We ran LDA on a Sr substitutional on K in Cd1 K1 N3 O6 (space group R3, rhombohedral) (sublattice concentration 1/4) and found that its net magnetic moment of the simulation cell (spin only) is 0.996 μ_B and its maximum spin magnetic moment on a single atom is 0.046 μ_B.

We ran HSE on the In3 Pt1 Sn2 Y3 (10-10) surface (space group P-62m, hexagonal) (19.5 Å thick film) and found that its density of states within about 0.2 eV of the Fermi energy is 0.321 states/eV per atom.

We ran GGA-PBEsol on the hexagonal Gd2O2S (11-20) surface (3.8 Å thick film) and found that its mean nearest-neighbour (NN) spacing is 2.237 Å, its extent of the slab's atomic coordinates along the surface normal is 2.059 Å and its smallest interatomic separation is 2.104 Å.

When K2OsO2F4 (space group C2/m) is calculated with DD-RSH-CAM, the computed band gap E_g is 6.4 eV.

When a neutral vacancy on the Ir sublattice (site 3 of 4) in Cu1 Ir9 V2 (space group P4/mmm, tetragonal) (48-atom host supercell) is calculated with r²SCAN, the average nearest-neighbor outward relaxation at the defect site is -0.044 Å and the largest displacement of a host atom is 0.064 Å.

We ran HSE on a neutral vacancy on the Ni sublattice (next to 12 Ni) in Ni7 Pd1 (space group Fm-3m, cubic) (32-atom supercell, Ni-rich conditions) (remark: doubtful: it includes the strain energy of another functional's geometry) and found that its energy of formation is 1.7 eV.

We ran optPBE-vdW on a Si substitutional on Al in Al3 Ni1 Ta2 (space group R-3m, rhombohedral) (sublattice concentration 1/12) and found that its substitution energy E_sub is -0.2 eV.

We ran GGA-PBEsol on a Nb substitutional on Hf in ordered Hf0.5Zr0.5V2 (space group F-43m, cubic) (sublattice concentration 1/4) and found that its cell length a is 7.216 Å, its mean dopant-site bond length (CN = 16) is 3.004 Å and its volume change per atom is -0.813 %.